Compound & Space group & measured & Theory & Result \\
\hline
ordered Sc$_{0.75}$In$_{0.25}$N & P4/mmm, No. 123 & - & r2SCAN & C$_{33}$ 356.6 GPa; C$_{44}$ 155.2 GPa; ν$_{VRH}$ 0.215; polycrystalline P-wave velocity 8.594 km s⁻¹; isotropic aggregate V$_S$ 5.176 km s⁻¹; elastic Debye temperature θ$_D$ 748.6 K \\
LiScS$_2$ & R$\bar{3}$m, No. 166 & - & PBEsol & C$_{33}$ 92.58 GPa; C$_{44}$ 30.95 GPa; ν$_{VRH}$ 0.226; polycrystalline P-wave velocity 6.372 km s⁻¹; isotropic aggregate V$_S$ 3.792 km s⁻¹; elastic Debye temperature θ$_D$ 483.4 K \\
SnC & P63mc & - & PBEsol & C$_{33}$ 295.4 GPa; C$_{44}$ 75.54 GPa \\
HgZnS2 & P63mc & - & r2SCAN & C$_{33}$ 124.5 GPa; C$_{44}$ 20.29 GPa; ν$_{VRH}$ 0.348; polycrystalline P-wave velocity 3.972 km s⁻¹; isotropic aggregate V$_S$ 1.920 km s⁻¹; elastic Debye temperature θ$_D$ 227.2 K \\
BaPbHf$_2$O$_6$ & P4/mmm, No. 123 & - & PBEsol & C$_{33}$ 355.5 GPa; C$_{44}$ 79.92 GPa; ν$_{VRH}$ 0.266; polycrystalline P-wave velocity 5.727 km s⁻¹; isotropic aggregate V$_S$ 3.234 km s⁻¹; elastic Debye temperature θ$_D$ 443.8 K \\
ordered MgS$_{0.5}$Se$_{0.5}$ & R$\bar{3}$m, No. 166 & - & PBEsol & C$_{33}$ 134.8 GPa; C$_{44}$ 49.46 GPa; ν$_{VRH}$ 0.220; polycrystalline P-wave velocity 6.209 km s⁻¹; isotropic aggregate V$_S$ 3.720 km s⁻¹; elastic Debye temperature θ$_D$ 460.9 K \\
ordered Sc$_{0.5}$Al$_{0.5}$N & P4/mmm, No. 123 & - & r2SCAN & C$_{33}$ 409.0 GPa; C$_{44}$ 218.4 GPa \\
ordered Mg$_{0.5}$Zn$_{0.5}$Te & P$\bar{4}$m2, No. 115 & - & PBEsol & C$_{33}$ 60.18 GPa; C$_{44}$ 20.38 GPa; ν$_{VRH}$ 0.333; polycrystalline P-wave velocity 3.703 km s⁻¹; isotropic aggregate V$_S$ 1.854 km s⁻¹; elastic Debye temperature θ$_D$ 198.2 K \\
rock-salt hafnium(III) nitride & - & C44 = 150 GPa (rock salt), Poisson's ratio = 0.25 (cubic), Debye temperature = 421 K (calorimetric) & r2SCAN & C$_{33}$ 629.7 GPa; C$_{44}$ 128.9 GPa; ν$_{VRH}$ 0.257; polycrystalline P-wave velocity 6.091 km s⁻¹; isotropic aggregate V$_S$ 3.483 km s⁻¹; elastic Debye temperature θ$_D$ 510.7 K \\
Cs2PdC2 & P-3m1 & - & r2SCAN+D3(BJ)-ATM & C$_{33}$ 211.3 GPa; C$_{44}$ 4.37 GPa; ν$_{VRH}$ 0.330 \\
TiC (titanium(IV) carbide) & P6$_3$/mmc, No. 194 & - & RPBE & C$_{33}$ 487.6 GPa; C$_{44}$ 141.5 GPa \\
TiSnS4 & P-3m1 & - & PBE+D3(BJ) & C$_{33}$ 38.97 GPa; C$_{44}$ 11.72 GPa \\